{"compound": "AlNiNd", "space_group": "#189", "system": "pair: Al Ni", "method": "PET-OMat scaled to r2SCAN, in a cluster expansion on structures that the potential relaxed and DFT didn't", "share of antisites at 1000 K by a learned potential's cluster expansion, scaled to DFT [%]": 0.1, "ordering energy by a learned potential's cluster expansion, scaled to DFT [meV per atom]": 162}
{"compound": "SnIn2ZnSb4", "space_group": "#121", "system": "pair: In Sn", "method": "PET-MAD, in a cluster expansion on structures that the potential relaxed and DFT didn't", "remark": "not scaled to DFT", "share of antisites at 1000 K by a learned potential's cluster expansion, scaled to DFT [%]": 66.7, "ordering energy by a learned potential's cluster expansion, scaled to DFT [meV per atom]": 5}
{"compound": "Rh2HfGd", "space_group": "#123", "system": "pair: Gd Hf", "method": "PET-OMATPES scaled to r2SCAN, in a cluster expansion on structures that the potential relaxed and DFT didn't", "remark": "from a poor fit", "share of antisites at 1000 K by a learned potential's cluster expansion, scaled to DFT [%]": 32.3}
{"compound": "Co3FeB4", "space_group": "#6", "system": "pair: Co Fe", "method": "PET-OMATPES, in a cluster expansion on structures that the potential relaxed and DFT didn't", "remark": "not scaled to DFT", "share of antisites at 1000 K by a learned potential's cluster expansion, scaled to DFT [%]": 75, "ordering energy by a learned potential's cluster expansion, scaled to DFT [meV per atom]": 1}